Simulation summary

| Compound | Space group | Theory | Result |
|---|---|---|---|
| C16H13N3O4S2 | P-1, triclinic | hybrid DFT (HSE06) | theoretical minimum direct band gap 3.70 eV; theoretical band gap with SOC 3.68 eV |
| Li2Co(CO3)2·4H2O | C2/c | r²SCAN+U+rVV10 | theoretical minimum direct band gap 3.93 eV |
| K2TiF6 | Fm-3m | hybrid DFT (HSE06) | theoretical minimum direct band gap 7.29 eV; theoretical band gap with SOC 7.28 eV |
| melilite-type CoK2O7V2 | - | hybrid DFT (HSE06) | theoretical minimum direct band gap 3.66 eV |